{"formula": "tetragonal ordered Cd0.5Zn0.5GeAs2", "sg": "I-4", "case": "(110) face, As-terminated, with ZnGe beneath, from the bulk band edges", "xc": "DFT-r2SCAN", "VBM depth below vacuum [eV]": 5.10}
{"formula": "triclinic H10Mn3N4O2S8Sb4", "sg": "P-1", "case": "(001) face, Sb-terminated, with S, S, Sb and S beneath, from the bulk band edges", "xc": "r2SCAN+rVV10", "VBM depth below vacuum [eV]": 5.31}